compound  theory  d(C_ads–Rh_surf), shortest [Å]  d(N_ads–Rh_surf), shortest [Å]  d(C–N) in the adsorbate [Å]  d(C–C) in the adsorbate [Å]
CH3CNHCH2/Rh(111)  rev-vdW-DF2  2.03  2.08  1.48  1.51